At the HSE06 level, Ag on La's site in hexagonal La2O3 (P-3m1) (remark: further charges may be stable) shows a transition level above valence band (+2/0) of 1.27 eV, a transition level below conduction band (+2/0) of 4.01 eV, a transition level above valence band (0/-2) of 1.58 eV, a transition level below conduction band (0/-2) of 3.69 eV, a transition level above valence band (-2/-4) of 4.98 eV and a transition level below conduction band (-2/-4) of 0.30 eV.